Calculated properties

Within r2SCAN, L12 CuAu3(221) surface is found to have a work function of 4.97 eV.
Within RPBE, Au(331) surface (No. 225) is found to have a work function of 4.87 eV. Measurements on Au (Fm-3m) find a work function of 5.1 eV (approximate value).
Ni5Ir4(101) surface (No. 139) was studied in r2SCAN, where its work function equals 4.98 eV.
Within r2SCAN+rVV10, Na6LiBa2(0001) surface (No. 164) is found to have a work function of 2.75 eV.
RbMo3Se3(10-10) surface (No. 176) was studied in r2SCAN, where its work function equals 2.94 eV.
The (10-12) surface of Ti2PdN (P63/mmc) was studied in r2SCAN, where its work function equals 3.62 eV.
CaCuIn2(170) surface (No. 63) was studied in PBEsol, where its work function equals 3.33 eV.
Within r2SCAN, Ac3Pt5(10-10) surface (No. 189) is found to have a work function of 3.03 eV.
Within r2SCAN+rVV10, Cd3Bi4Sb2(001) surface (No. 2) is found to have a work function of 4.12 eV.
Nb2Te2S(10-1) surface (No. 11) was studied in r2SCAN+rVV10, where its work function equals 4.75 eV.
HfSeI(110) surface (No. 131) was studied in r2SCAN+rVV10, where its work function equals 4.80 eV.
Within r2SCAN, the (211) surface of Zr2Ni2In (P4/mbm) (no spin) is found to have a work function of 3.94 eV.
YMg5Pd6(120) surface (No. 65) was studied in r2SCAN, where its work function equals 3.71 eV.
Within r2SCAN, α-ThSi2-type LaGe2(107) surface (No. 141) is found to have a work function of 3.75 eV.
The (201) surface of ScNiB2 (Pnma) (no spin) was studied in r2SCAN, where its work function equals 3.93 eV.
Within r2SCAN, Zr2Si(211) surface (No. 140) is found to have a work function of 4.00 eV.
Within PBEsol, Ti3AsN(131) surface (No. 63) is found to have a work function of 3.83 eV.
Within r2SCAN+rVV10, Sc6GeTe5(131) surface (No. 12) is found to have a work function of 3.48 eV.
Within r2SCAN, the (20-21) surface of TiMnAs2 (P-3m1) is found to have a work function of 4.23 eV.
Within r2SCAN+rVV10, La2ZnBi4(112) surface (No. 115) is found to have a work function of 4.08 eV.
Nb4W5(110) surface (No. 139) was studied in r2SCAN, where its work function equals 4.59 eV.
Sc2MgO(10-14) surface (No. 166) was studied in r2SCAN+rVV10, where its work function equals 3.40 eV.
The (11-22) surface of Ti6CN (P-31c) was studied in PBEsol, where its work function equals 4.09 eV.
Within r2SCAN, La3IrGe2(101) surface (No. 62) is found to have a work function of 2.53 eV.
Within r2SCAN+rVV10, Sn4P3(10-14) surface (No. 166) is found to have a work function of 4.29 eV.
Within r2SCAN, the (11-23) surface of EuYIn (P63/mmc) is found to have a work function of 3.03 eV.
Within r2SCAN, SrCu4Sn2(101) surface (No. 140) is found to have a work function of 3.86 eV.
Within r2SCAN, Ta3W2Os(132) surface (No. 65) is found to have a work function of 4.79 eV.
Within r2SCAN, the (01-18) surface of Hf3TiN4 (R-3m) is found to have a work function of 2.23 eV.
Y2IrGa8(112) surface (No. 123) was studied in r2SCAN, where its work function equals 4.05 eV.
Fe2CoSn3(001) surface (No. 65) was studied in r2SCAN, where its work function equals 4.64 eV.
Within r2SCAN, the (100) surface of Pd5Se4 (I4/m) is found to have a work function of 5.12 eV.